compound; symmetry; system; method; result
lead chloride (PbCl2); -; nanosheet, cell parameters taken from PbBr2; PBE; "mean nearest-neighbour distance 2.956 angstrom; thickness between the outermost atoms 2.858 angstrom; mean distance between the chlorine site and the 3 closest atoms 2.956 angstrom"
monoclinic Al3Ga4P7; Cm, monoclinic; cell parameters taken from Ga4Al3As7; PBEsol; "mean nearest-neighbour distance 2.454 angstrom; mean distance between the phosphorus site and the 4 closest atoms 2.456 angstrom"
Hf3SnO8; Immm; on the lattice of Hf3TiO8; PBEsol; "mean nearest-neighbour distance 2.043 angstrom; mean distance between the tin site and the 6 closest atoms 2.046 angstrom"
orthorhombic PdCoGeSi; Pmn21, orthorhombic; cell parameters taken from CoNiGeSi; PBEsol; "mean nearest-neighbour distance 2.269 angstrom; mean distance between the palladium site and the 10 closest atoms 2.514 angstrom"
TaIrAl2; I-4m2; +2.4% uniaxial strain along [110], other dimensions held; PBEsol; "mean nearest-neighbour distance 2.733 angstrom; shortest bond length from Al to its first coordination sphere 2.733 angstrom; longest Al–X distance (X = first-shell neighbor) 2.814 angstrom"
orthorhombic silica (SiO2); Pna21, orthorhombic; +0.75% [100]/[010] shear strain; PBE; "mean nearest-neighbour distance 1.626 angstrom; shortest bond length from Si to its first coordination sphere 1.626 angstrom; longest Si–X distance (X = first-shell neighbor) 1.627 angstrom"
SnTiS4; -; nanosheet, biaxial in-plane strain ε = +3%; PBE; "mean nearest-neighbour distance 2.508 angstrom; thickness between the outermost atoms 2.808 angstrom; shortest bond length from S to its first coordination sphere 2.473 angstrom; longest S–X distance (X = first-shell neighbor) 2.660 angstrom"
orthorhombic SnHfO4; Cmmm, orthorhombic; +1.5% [010]/[001] shear strain; PBEsol; "mean nearest-neighbour distance 2.070 angstrom; shortest bond length from O to its first coordination sphere 2.068 angstrom; longest O–X distance (X = first-shell neighbor) 2.089 angstrom"
InAlNSb; R3m; +4.5% shear strain between [0001] and [1-100]; PBE; "mean nearest-neighbour distance 2.172 angstrom; shortest bond length from Al to its first coordination sphere 1.868 angstrom; longest Al–X distance (X = first-shell neighbor) 1.868 angstrom"
monoclinic Nb3Hf3C5; Cm, monoclinic; (100)-plane biaxial strain: -3%, cell clamped out of plane; PBE; "mean nearest-neighbour distance 2.143 angstrom; shortest bond length from Nb to its first coordination sphere 2.098 angstrom; longest Nb–X distance (X = first-shell neighbor) 2.268 angstrom"
rock-salt lanthanum arsenide; Fm-3m, cubic; (110)-plane biaxial strain: -1.5%, cell clamped out of plane; PBE; "mean nearest-neighbour distance 3.051 angstrom; shortest bond length from La to its first coordination sphere 3.051 angstrom; longest La–X distance (X = first-shell neighbor) 3.074 angstrom"
monoclinic Cu2TiSc; Pm, monoclinic; cell parameters taken from ScZrCu2; PBEsol; "mean nearest-neighbour distance 2.599 angstrom; mean distance between the titanium site and the 7 closest atoms 2.722 angstrom"
monoclinic scandium niobate (ScNbO4); P21, monoclinic; cell parameters taken from AlNbO4; PBEsol; "mean nearest-neighbour distance 1.944 angstrom; mean distance between the scandium site and the 6 closest atoms 2.059 angstrom"
cubic Al2NiW; Fm-3m, cubic; cell parameters taken from NbNiAl2; PBE; "mean nearest-neighbour distance 2.669 angstrom; mean distance between the tungsten site and the 8 closest atoms 2.669 angstrom"
trigonal Bi2AlIn; P3m1, trigonal; cell parameters taken from InGaBi2; PBEsol; "mean nearest-neighbour distance 2.793 angstrom; mean distance between the aluminum site and the 4 closest atoms 2.781 angstrom"
cubic Cd3Nb2P4; P-43m, cubic; cell parameters taken from Nb2Cd3As4; r2SCAN; "mean nearest-neighbour distance 2.594 angstrom; mean distance between the phosphorus site and the 5 closest atoms 2.616 angstrom"